Calculations on La4CoCu3 in Pmm2 with r2SCAN meta-GGA yield a closest Cu–Cu contact distance of 2.66 Å, a first-neighbor distance r(Co–Cu) of 2.77 Å, a first-neighbor distance r(La–Co) of 2.93 Å and a first-neighbor distance r(La–Cu) of 2.95 Å.
With r2SCAN meta-GGA, we obtain for EuRhGeH in P4/nmm a first-neighbor distance r(Eu–H) of 2.39 Å and a first-neighbor distance r(Rh–Ge) of 2.44 Å.
With r2SCAN+rVV10, we obtain for C8H12N6O4 in P21/c a first-neighbor distance r(H–N) of 1.02 Å, a first-neighbor distance r(H–O) of 1.05 Å, a first-neighbor distance r(C–H) of 1.08 Å, a first-neighbor distance r(C–O) of 1.22 Å and a first-neighbor distance r(C–N) of 1.32 Å.
Calculations on AgGa2 in P-3m1 with r2SCAN meta-GGA yield a closest Ga–Ga contact distance of 2.75 Å and a first-neighbor distance r(Ag–Ga) of 2.76 Å.
With r2SCAN meta-GGA, we obtain for CaCuZn2 in Cmcm a first-neighbor distance r(Cu–Zn) of 2.49 Å and a first-neighbor distance r(Ca–Cu) of 2.85 Å.
With r2SCAN meta-GGA, we obtain for YIrGa in Pnma a first-neighbor distance r(Ir–Ga) of 2.60 Å and a first-neighbor distance r(Y–Ir) of 2.87 Å.
Calculations on Ra4YIr3O12 in R-3m with r2SCAN meta-GGA yield a first-neighbor distance r(Ir–O) of 1.96 Å, a first-neighbor distance r(Y–O) of 2.22 Å and a first-neighbor distance r(Ra–O) of 2.95 Å.
Calculations on Ba2MgUTe5 in Cmc21 with r2SCAN+rVV10 yield a first-neighbor distance r(Mg–Te) of 2.70 Å, a first-neighbor distance r(U–Te) of 3.00 Å and a first-neighbor distance r(Ba–Te) of 3.42 Å.
Calculations on AgUI6 in P-31m with r2SCAN+rVV10 yield a first-neighbor distance r(U–I) of 2.93 Å and a first-neighbor distance r(Ag–I) of 3.00 Å.
Calculations on Na2MgPdH6 in P4/mmm with r2SCAN meta-GGA yield a first-neighbor distance r(Pd–H) of 1.68 Å, a first-neighbor distance r(Mg–H) of 1.87 Å and a first-neighbor distance r(Na–H) of 2.50 Å.
With r2SCAN+rVV10, we obtain for C20H15N3O2 in P-1 a first-neighbor distance r(H–N) of 1.02 Å, a first-neighbor distance r(C–H) of 1.08 Å, a first-neighbor distance r(C–O) of 1.23 Å, a first-neighbor distance r(C–N) of 1.32 Å and a closest C–C contact distance of 1.37 Å.
With r2SCAN+rVV10, we obtain for K3Ag2CdBr9 in P-3m1 a first-neighbor distance r(Ag–Br) of 2.65 Å, a first-neighbor distance r(Cd–Br) of 2.70 Å and a first-neighbor distance r(K–Br) of 3.77 Å.
With r2SCAN meta-GGA, we obtain for Mg13Al14 in Im-3m a closest Al–Al contact distance of 2.77 Å, a closest Mg–Mg contact distance of 2.92 Å and a first-neighbor distance r(Mg–Al) of 2.99 Å.
Calculations on Na8P8O24·6H2O in P-1 with r2SCAN meta-GGA yield a first-neighbor distance r(H–O) of 0.96 Å, a first-neighbor distance r(P–O) of 1.48 Å and a first-neighbor distance r(Na–O) of 2.30 Å.
Calculations on Ba5Ag3 in I4/mcm with r2SCAN meta-GGA yield a closest Ag–Ag contact distance of 2.89 Å and a first-neighbor distance r(Ba–Ag) of 3.53 Å.
With r2SCAN meta-GGA, we obtain for AuSb2As in Cm a first-neighbor distance r(Au–As) of 2.64 Å, a first-neighbor distance r(Sb–As) of 2.68 Å and a first-neighbor distance r(Au–Sb) of 2.77 Å.
With r2SCAN meta-GGA, we obtain for CeAsOSe2 in P21/m a first-neighbor distance r(Ce–O) of 2.34 Å and a first-neighbor distance r(As–Se) of 2.41 Å.
With r2SCAN meta-GGA, we obtain for Li2Ba2RuO6 in C2/m a first-neighbor distance r(Li–O) of 1.82 Å, a first-neighbor distance r(Ru–O) of 1.91 Å and a first-neighbor distance r(Ba–O) of 2.82 Å.
With r2SCAN+rVV10, we obtain for Na3GdI2Br4 in C2 a first-neighbor distance r(Gd–Br) of 2.82 Å, a first-neighbor distance r(Na–Br) of 2.94 Å and a first-neighbor distance r(Gd–I) of 3.06 Å.
Calculations on RaGa2GeS6 in P1 with r2SCAN meta-GGA yield a first-neighbor distance r(Ge–S) of 2.21 Å, a first-neighbor distance r(Ga–S) of 2.25 Å and a first-neighbor distance r(Ra–S) of 3.54 Å.
With r2SCAN meta-GGA, we obtain for La2RuZn in Amm2 a first-neighbor distance r(Ru–Zn) of 2.64 Å, a first-neighbor distance r(La–Ru) of 2.79 Å and a first-neighbor distance r(La–Zn) of 3.03 Å.
With r2SCAN meta-GGA, we obtain for NbPd12Cu6 in R-3 a first-neighbor distance r(Pd–Cu) of 2.66 Å and a first-neighbor distance r(Nb–Pd) of 2.73 Å.
Calculations on Sc2SnO in Pnma with r2SCAN meta-GGA yield a first-neighbor distance r(Sc–O) of 2.01 Å and a first-neighbor distance r(Sc–Sn) of 3.00 Å.
With r2SCAN meta-GGA, we obtain for K3MgPu2O9 in P-3m1 a first-neighbor distance r(Pu–O) of 1.96 Å, a first-neighbor distance r(Mg–O) of 2.13 Å and a first-neighbor distance r(K–O) of 2.88 Å.